| Compound | Symmetry | System | Theory | Remark | Result |
|---|---|---|---|---|---|
| isolated neutral Al–Tl atom pair | - | unrestricted formalism, lowest electronic state obtained | scalar-relativistic r²SCAN | - | net number of unpaired spins (0.6 Å apart) 0.00; net number of unpaired spins (0.7 Å apart) 0.00; net number of unpaired spins (0.9 Å apart) 2; net number of unpaired spins (1 Å apart) 2; net number of unpaired spins (1.1 Å apart) 2; net number of unpaired spins (1.2 Å apart) 2 |
| reaction Ti(C6H6)2* → Ti(C6H6)* + C6H6* on Si-terminated C54-TiSi2(111) precovered with 17.6 Si per nm² | - | slab area 1.82 × 10⁻¹⁴ cm² per cell | optB88-vdW//rev-vdW-DF2 | the same calculation in rev-vdW-DF2 missed its lab check on clean surfaces' barriers; the surface itself rearranges; the layer rearranges into a lower form than its reference; an adsorbed state may be short-lived; the layer is metastable; DFT didn't follow the whole path | reverse activation barrier from the separately adsorbed products 2.32 eV |
| AlH₂(CH₂CHCH₂)(ads) → AlH₂(ads) + CH₂CHCH₂(ads) on mixed-terminated (Al/Ir) IrAl(110) | - | - | harmonic transition-state theory on RPBE//rev-vdW-DF2 | the barrier may be far too high, as the path may not begin at the reactant's lowest pose; an earlier saddle may be higher | log10 of the reaction probability per collision from the gas (300 °C) 0.0 |
| abstraction HfI₄(g) + H(g) → HfI₃(g) + HI(g) | - | - | CCSD(T)//ωB97X-D3(BJ) | the same calculation in ωB97M-V missed its lab check on activation energies; the saddle lies below the separated products; a lower saddle may exist; part of the path wasn't followed, so the barrier may be higher; strong spin-orbit coupling is left out; its basis overbinds saddles with such heavy atoms, so the barrier is probably too low | transition-state enthalpy at 298 K (relative to the separated reactants, doublet path) 50.3 kJ/mol |
| amorphous mixed oxide of indium, gallium and zinc in the atomic proportions 2:2:1 | - | O atom (bonded to 2 In, 1 Ga and 1 Zn; 3.13 Å from the defect) at interstitial H (charge -1; as H on metal; nearest metals Zn at 1.6 Å, In at 1.9 Å, In at 3.0 Å, Zn at 3.3 Å and Zn at 3.3 Å) | r2SCAN meta-GGA | not checked against measurements; a learned potential made the glass; usually not the lowest form at this charge; includes a lasting rearrangement of the glass; without the cell's charged background, about 0.2 eV higher per unit of positive charge; with the core hole its sign may differ | initial-state O 1s binding-energy shift (relative to its element's mean in the defect-free film) 0.19 eV; initial-state O 1s binding-energy shift (relative to the same atom without the defect) 0.12 eV |
| nickel monosilicide (NiSi) | Pnma | Sᵢ defect, most stable site, S takes a site of Ni and pushes that atom out, S next to 2 Ni and 4 Si, host Ni displaced off the lattice sites | r2SCAN meta-GGA | rough, from a coarse k-mesh | relaxation volume 19.2 Å³ |
| Si(100)-(2×1):Cl with one Cl on each dimer atom | - | etch step (*Si)2SiCl2 → the surface without it + SiCl2(g) (SiCl2 leaving; once the site has reacted with 1 HCl), periodic surface cell, 1.18 nm² in area | HSE06-D3(BJ)//r²SCAN+rVV10 | not checked against measurements; includes the strain of a crowded layer | reaction energy (to the adsorbed products, before desorption) 2.33 eV |
| the gas-phase dissociation i-C4H10⁺ → tBu + H⁺ | - | parent molecule: isobutane | ωB97M-V//ωB97X-D3(BJ) | not checked against measurements | dissociation energy at 0 K 7.27 eV |
| an isolated pair of neutral N and Ar atoms | - | lowest electronic state found, relative to the separate atoms | scalar-relativistic Hartree-Fock | not checked against measurements | interaction energy (0.8 Å apart) 77.92 eV; interaction energy (0.9 Å apart) 46.44 eV; interaction energy (1 Å apart) 28.65 eV; interaction energy (1.1 Å apart) 18.60 eV; interaction energy (1.2 Å apart) 12.88 eV; interaction energy (1.3 Å apart) 9.598 eV |
| L12 TaRh₃ | - | r2SCAN lattice parameters and atomic positions | r²SCAN with spin–orbit coupling + Boltzmann transport with a constant relaxation time | the same calculation in r2SCAN missed its lab check on Hall coefficients for a constant mean free path | ordinary weak-field Hall coefficient at 295 K (negative if electron-like) 2.80 ×10⁻¹⁰ m³/C |
| cleavage of the Si-N bond in Si(NH₂)₂F-NHSiH₃ (a Si3N4 model cluster) by aqueous F⁻ | - | 3 additional explicit water molecules, 1 M etchant, associative mechanism | ωB97M-V/SMD//B3LYP-D4 | this method missed its lab check; ωB97M-V's Si-N barriers are far below those from measured etch rates | Gibbs energy barrier at 25 °C (largest rise from the reactants or any minimum reached first) 71.7 kJ/mol; log10 of the Eyring rate per bond in s⁻¹ (25 °C, 1 mol/L of etchant) 0.2; log10 of the second-order Eyring rate constant per bond in L mol⁻¹ s⁻¹ (25 °C, dilute limit) 0.2 |
| amorphous In-Ga oxide (In:Ga = 3:1) | - | O atom (bonded to 4 In; 3.52 Å from the defect) at an O vacancy holding two H (charge 0; as two H on metals; the missing O was bonded to 3 In; nearest metals In at 1.9 Å, In at 2.1 Å, In at 2.1 Å, In at 3.7 Å and In at 3.7 Å) | HSE06 on r²SCAN geometries | such values missed their lab check; a learned potential made the glass | quadrupole coupling C_Q of ¹⁷O 1.51 MHz |
| zinc-blende gallium(III) arsenide | - | Gd_Ga defect, neutral point defects, number density 1·10²⁰ cm⁻³ | PBEsol (partly with r²SCAN force constants) + T-matrix and Boltzmann transport | the same calculation in r2SCAN missed its lab check; from a small supercell, whose images affect the defect strongly | reduction of the lattice thermal conductivity at 300 K 55 %; added thermal resistivity at 300 K 34 m K/kW |
| a-In-Ga-O (cation ratio In:Ga = 1:1) | - | In atom (with a share of the trapped electrons; neighbours O at 2.08, 2.14 and 2.16 Å; nearest metal In at 2.73 Å; 2.53 Å from the defect) at interstitial H (charge -1; as a hydroxyl; nearest metals Ga at 2.3 Å, In at 2.5 Å, In at 2.8 Å, In at 3.1 Å and In at 3.4 Å) | LAK on r²SCAN geometries | such values missed their lab check, which had only other elements; a learned potential made the glass; metals trap two of the electrons, and in HSE06 such forms are almost never as stable as charge +1; includes a lasting rearrangement of the glass | quadrupole coupling C_Q of ¹¹⁵In -449 MHz; field-gradient asymmetry η 0.11 |
| amorphous SiO₂ with 4.1×10¹⁴ OH/cm² | - | reaction O-SiPh(OMe)2* + H2O → O-SiPh(OH)(OMe)* + MeOH (co-reactant's ligand exchange; following O-H* + SiPh(OMe)3 → O-SiPh(OMe)2* + MeOH; the grafted Si is bonded to one O of the surface), slab model with a 1.45 nm² lateral cell | r²SCAN+rVV10 | this method missed its lab check on barriers; a higher saddle may lie on the way; one patch of a glass that a learned potential made | activation barrier (from the adsorbed state) 1.13 eV; transition-state energy (relative to the separated reactants) 0.49 eV; reverse barrier (from the adsorbed products) 0.68 eV |
| c-boron monoarsenide | - | Si_As defect, charge state -1, free-carrier scattering neglected, defect concentration 1 × 10²⁰ cm⁻³ | HSE06 (partly with r²SCAN force constants) + T-matrix and Boltzmann transport | the same calculation in r2SCAN missed its lab check on dopants that give free carriers | mean phonon-defect scattering rate (1.5 THz) 0.079 ns⁻¹; mean phonon-defect scattering rate (2 THz) 0.24 ns⁻¹; mean phonon-defect scattering rate (3 THz) 1.2 ns⁻¹; mean phonon-defect scattering rate (4 THz) 4.7 ns⁻¹; mean phonon-defect scattering rate (6 THz) 34 ns⁻¹; mean phonon-defect scattering rate (8 THz) 55 ns⁻¹ |
| otherwise Cl-covered Ge(001)-2×1 | - | reaction GeH4(g) → GeH3* + H* (dissociative adsorption) at the two atoms of one dimer (bare Ge and bare Ge), 2.56 nm² cell | transition-state theory on HSE06-D3(BJ)//r²SCAN+rVV10 | r2SCAN+rVV10 missed its lab check on barriers | log10 of the rate of crossing the barrier in s⁻¹ (from the gas at 1 Torr, per free site, 300 °C) 1.0; log10 of the rate of crossing the barrier in s⁻¹ (from the gas at 1 Torr, per free site, 400 °C) 1.3; log10 of the rate of crossing the barrier in s⁻¹ (from the gas at 1 Torr, per free site, 500 °C) 1.6; log10 of the rate constant of crossing the barrier in s⁻¹ (from the adsorbed state, 300 °C) 4.5; log10 of the rate constant of crossing the barrier in s⁻¹ (from the adsorbed state, 400 °C) 5.7; log10 of the rate constant of crossing the barrier in s⁻¹ (from the adsorbed state, 500 °C) 6.6 |
| ruthenium monoaluminide (RuAl) | Pm3̄m | unsupported Ø 1.47 nm nanowire with [100] axial orientation, made, modeled as a periodic Al₁₉Ru₁₉ cell of 38 atoms | RPBE on rescaled r²SCAN geometries | not checked against measurements | excess energy over the bulk crystal (0 K) 0.531 eV/atom; excess energy per nominal surface area (0 K) 2.30 J/m² |
| H-terminated Si₀.₅Ge₀.₅(100)-(2×1) (one H per dimer atom) | - | C atom (in CH3O2; bonded to 2 H and 2 O) of reacted HCOOH (turned into CH3O2 (with H from the slab, on Si)), adsorbate coverage of 0.82 per nm² | r²SCAN ΔSCF on r²SCAN+rVV10 geometries | one random arrangement of the alloy; other products may be lower | core-level C 1s binding energy (from the vacuum level of the adsorbate-free surface, calibrated to one measured line) 292.51 eV |
| a-SiOₓ, x = 1.5, with a single Mg interstitial | - | 0 charge state, average over supercells | r2SCAN meta-GGA | the glass is a bond-switching model | net spin moment (at the start of migration) 0 μB; distance from Mg to its nearest atom (at the start of migration) 1.90 Å; strain energy of the glass (at the start of migration) 6.59 eV |
| amorphous mixed oxide of indium, gallium and zinc in the atomic proportions 1:1:4 | - | O atom (of a hydroxyl; neighbours Zn at 2.05 Å (which has 4 O), Zn at 2.05 Å (4 O), Zn at 2.15 Å (4 O); H at 0.987 Å; 0.99 Å from the defect) at interstitial H (charge +1; as a hydroxyl; nearest metals Zn at 2.5 Å, Zn at 2.5 Å, Zn at 2.6 Å, Zn at 2.7 Å and Ga at 3.2 Å) | LAK ΔSCF on r²SCAN geometries | a learned potential made the glass; without the cell's charged background, about 0.2 eV higher per unit of positive charge | core-level O 1s binding-energy shift (relative to its element's mean in the defect-free film) 1.78 eV |
| Pd in place of one Al atom 4.2 Å below the Al/Ni-terminated NiAl(110) surface | - | - | r²SCAN+rVV10 on rescaled rev-vdW-DF2 geometries | the same calculation in rev-vdW-DF2 missed its lab check on pure metals | substitution energy (Pd taken from solid Pd, Al returned to solid Al) 1.01 eV |
| gas-phase reaction Ge(SiH3)4 → Ge(SiH3)3 + SiH3 | - | - | PBE0-D3(BJ) | - | Ge-Si distance to the leaving ligand in the reactant 2.371 Å; total Wiberg-Mayer bond order to the leaving ligand 0.98; relaxed force constant of the bond that breaks 154 N/m; Bader charge on the leaving ligand in the reactant 0.16 e; electronic dissociation energy to unrelaxed fragments 298 kJ/mol |
| amorphous mixed oxide of indium, gallium and zinc in the atomic proportions 1:1:2 | - | In atom (neighbours O at 2.09, 2.10, 2.13, 2.25, 2.33 and 2.56 Å; nearest metal Zn at 3.21 Å; 3.46 Å from the defect) at interstitial H (charge 0; as H on metal; nearest metals Zn at 1.6 Å, Zn at 2.1 Å, Zn at 2.8 Å, Zn at 3.2 Å and In at 3.3 Å) | r2SCAN meta-GGA | a learned potential made the glass; the structure isn't a minimum in HSE06; this method's Ga and In couplings were 30 to 70% too small in two measured radicals; the isotropic part lacks core polarization; this form is never the stable one in HSE06 | isotropic ¹¹⁵In hyperfine coupling -21.6 MHz; principal ¹¹⁵In hyperfine value (smallest in size) -21.3 MHz; principal ¹¹⁵In hyperfine value (middle in size) -21.7 MHz; principal ¹¹⁵In hyperfine value (largest in size) -22.0 MHz |